Computed values

D019 Fe3Ga in P63/mmc, +0.8% biaxial strain in the (10-10) plane | HSE | theoretical electronic band gap: 0.00 eV
Mo1 Nb1 S8 Ta2 in Pmm2, orthorhombic | HSE06+D3(BJ) | theoretical electronic band gap: 0.00 eV